DFT results

IrCl3 adsorbed on Si-terminated IrSi(011) (axes b < a < c) by rev-vdW-DF2 (remark: a bond is so stretched that an adsorbate may be little more than its pieces; some starts fell apart, so it may be short-lived) => minimum bond length from adsorbed-species iridium to surface silicon 2.25 Å, shortest bond from adsorbate Ir to surface Ir 2.73 Å, minimum bond length from adsorbed-species chlorine to surface silicon 2.15 Å, minimum bond length from adsorbed-species chlorine to surface iridium 2.58 Å, longest intra-adsorbate Ir-Cl bond length 2.36 Å